Simulation summary

Compound & Symmetry & Case & Method & Distance between the V-C neighbours that the load stretches most (at 12.5% tensile strain) [Å] & Distance between the V-C neighbours that the load stretches most (at 15% tensile strain) [Å] & Distance between the V-C neighbours that the load stretches most (at 17.5% tensile strain) [Å] & Distance between the V-C neighbours that the load stretches most (at 20% tensile strain) [Å] & Distance between the V-C neighbours that the load stretches most (at 22.5% tensile strain) [Å] & Distance between the V-C neighbours that the load stretches most (at 25% tensile strain) [Å] \\
\hline
hexagonal vanadium aluminium carbide (V$_{2}$AlC) & No. 194 & MAX structure, stretched along [10$\bar{1}$0] with every other stress component held at zero & r²SCAN & 2.172 & 2.221 & 2.268 & 2.319 & 2.361 & 2.408 \\